Calculated properties

PbCrNbO6 in P-31c / r2SCAN+U / electron effective mass for density of states calculations 2.5 m_e / 300 K effective density of conduction-band states NC 1e+20 cm⁻³ / energy difference from the first conduction band to the next with the same spin 0.07 eV / hole effective mass 10 m_e / hole density-of-states effective mass 15 m_e / effective density of states in the valence band at 300 K 1.4e+21 cm⁻³
NaAgGaF6 in P42nm, tetragonal / r2SCAN meta-GGA / electron effective mass for density of states calculations 10 m_e / 300 K effective density of conduction-band states NC 8.1e+20 cm⁻³ / energy difference from the first conduction band to the next with the same spin 0.00 eV / hole density-of-states effective mass 33 m_e / effective density of states in the valence band at 300 K 4.8e+21 cm⁻³ / separation of the two highest valence bands in the VBM spin channel 0.00 eV
Cs2FeSnBr6 in Immm, orthorhombic / r2SCAN+U+rVV10 / electron effective mass for density of states calculations 1.6 m_e / 300 K effective density of conduction-band states NC 5.2e+19 cm⁻³ / energy difference from the first conduction band to the next with the same spin 0.12 eV / hole effective mass 1.0 m_e / hole density-of-states effective mass 2.1 m_e / effective density of states in the valence band at 300 K 7.4e+19 cm⁻³
CsAgLaBr5 in C2/c, monoclinic / r2SCAN+rVV10 / electron effective mass for density of states calculations 5.8 m_e / 300 K effective density of conduction-band states NC 3.5e+20 cm⁻³ / energy difference between the first and second conduction bands 0.00 eV / hole effective mass 2.4 m_e / hole density-of-states effective mass 2.1 m_e / effective density of states in the valence band at 300 K 7.6e+19 cm⁻³
SrHg2F8 in I422, tetragonal / r2SCAN meta-GGA / electron effective mass for density of states calculations 37 m_e / 300 K effective density of conduction-band states NC 5.7e+21 cm⁻³ / energy difference from the first conduction band to the next with the same spin 0.00 eV / hole density-of-states effective mass 27 m_e / effective density of states in the valence band at 300 K 3.6e+21 cm⁻³ / separation of the two highest valence bands in the VBM spin channel 0.00 eV
KBiHgBr6 in P312 / r2SCAN+rVV10 / electron effective mass for density of states calculations 0.67 m_e / 300 K effective density of conduction-band states NC 1.4e+19 cm⁻³ / energy difference between the first and second conduction bands 1.25 eV / hole effective mass 4.8 m_e / hole density-of-states effective mass 9.1 m_e / effective density of states in the valence band at 300 K 6.8e+20 cm⁻³
Cs2GeW3O12 in C2, monoclinic / r2SCAN meta-GGA / electron effective mass for density of states calculations 7.1 m_e / 300 K effective density of conduction-band states NC 4.7e+20 cm⁻³ / energy difference between the first and second conduction bands 0.48 eV / hole effective mass 2.5 m_e / hole density-of-states effective mass 3.4 m_e / effective density of states in the valence band at 300 K 1.6e+20 cm⁻³
Rb4CaPu3O12 in Im-3m, cubic / r2SCAN meta-GGA / electron effective mass for density of states calculations 11 m_e / 300 K effective density of conduction-band states NC 8.6e+20 cm⁻³ / energy difference from the first conduction band to the next with the same spin 0.00 eV / absolute energy difference between the majority- and minority-spin conduction band edges 1.10 eV / hole effective mass 1.3 m_e / hole density-of-states effective mass 1.2 m_e
Cs2SiOSe2 in C2/m, monoclinic / r2SCAN+rVV10 / electron effective mass for density of states calculations 0.37 m_e / 300 K effective density of conduction-band states NC 5.8e+18 cm⁻³ / energy difference between the first and second conduction bands 0.85 eV / hole effective mass 3.2 m_e / hole density-of-states effective mass 6.0 m_e / effective density of states in the valence band at 300 K 3.7e+20 cm⁻³
ZnPdBr6 in C2/m, monoclinic / r2SCAN+rVV10 / electron effective mass for density of states calculations 0.81 m_e / 300 K effective density of conduction-band states NC 1.8e+19 cm⁻³ / energy difference between the first and second conduction bands 0.23 eV / hole effective mass 1.5 m_e / hole density-of-states effective mass 1.8 m_e / effective density of states in the valence band at 300 K 6.3e+19 cm⁻³
C7H2Cl3N in P21/c, monoclinic / r2SCAN+rVV10 / electron effective mass for density of states calculations 7.1 m_e / 300 K effective density of conduction-band states NC 4.8e+20 cm⁻³ / energy difference between the first and second conduction bands 0.00 eV / hole effective mass 3.1 m_e / hole density-of-states effective mass 6.1 m_e / effective density of states in the valence band at 300 K 3.7e+20 cm⁻³
NaEuPO4 in Cmcm, orthorhombic / r2SCAN meta-GGA / electron effective mass for density of states calculations 0.29 m_e / 300 K effective density of conduction-band states NC 3.9e+18 cm⁻³ / energy difference from the first conduction band to the next with the same spin 0.73 eV / absolute energy difference between the majority- and minority-spin conduction band edges 0.22 eV / hole effective mass 16 m_e / hole density-of-states effective mass 14 m_e